Computed values

According to DFT-r2SCAN, GaInK2O4 (I-4) has an E(VB) − E(VB−1) of 0.25 eV.
According to DFT-HSE06, C10H18O10Sr (P-1) has a calculated smallest direct gap of 6.53 eV and a calculated band-gap energy (incl. SOC) of 6.45 eV.
At the r²SCAN+rVV10 level, ZrAuRbTe3 (P2_1/m) shows an E(VB) − E(VB−1) of 0.31 eV.
According to DFT-r2SCAN, AlNi2La2 (C2/c) has an aluminum 3p occupation number per atom of 2.2 and an Al 3p-band center vs. E_F (occupied states) of -2.16 eV.